Calculated properties

N₂S₆O₄ (#1) / r2SCAN+D4 / volume 18.0 Å³/atom
ScRh3 (Pm-3m) / r²SCAN / density 9.93 g/cm³ / cohesive energy 5.73 eV/atom / states at Fermi level 0.87 per eV per atom
CaO₂ (#15) / an optimally tuned hybrid (PBE-based) / calculated excess of the least direct gap over the band gap, by the optimally tuned hybrid 0.02 eV / tuned share of exact exchange at short range 37.6 % / spread of the Wannier function that it's tuned on 1.76 Å²
PbNi₂F₆ (#225) / r2SCAN+U / volume 13.7 Å³/atom
KCdSb (P4/nmm) / GGA-PBE / formation energy -0.41 eV/atom
SOCl₂ (#14) / r2SCAN+D4 / formation energy -0.68 eV/atom
Ca₂MnGeO₆ (#14) / r2SCAN+U / density 4.87 g/cm³ / energy above competing phases 50 meV/atom
Zn₂(NH₂)P (#8) / r²SCAN / magnetic moment 0.00 μB/atom